DFT results

We ran DFT (LDA) on GeSi₅ (100) in Pmn2₁ (H-passivated thin film, t = 7.7 Å) and found that its CBM depth below vacuum is 3.7 eV.
We ran hybrid DFT (HSE06) on Sr₄LiB₃N₆ in Im3̄m and found that its formation energy per atom is -1.2 eV per atom.
We ran DFT (r2SCAN) on a neutral Te monovacancy (V_Te) (site 6 of 8) in Zn₅Cd₂BeTe₈ in R3m (48-atom supercell) and found that its avg. 1NN radial relaxation around the defect (+ outward, − inward) is 0.113 Å and its largest displacement magnitude among host-lattice atoms is 1.667 Å.
We ran DFT-PBEsol on Al substituting for Ga (site 1 of 3) in Sr2Pt3AuGa4 in C222 (1 in 12) and found that its substitutional energy is -0.2 eV.